Calculated properties

Within r²SCAN, triclinic As24 Co6 Cr1 Ir1 (#2) is found to have a calculated band gap of 0.00 eV.
Within HSE06, RaSnO3 (P63/mmc) is found to have a calculated band gap of 3.33 eV.